DFT results

r²SCAN+rVV10 gives Ba2ZnMoO6 (Fm-3m) a heat of formation of -2.67 eV per atom.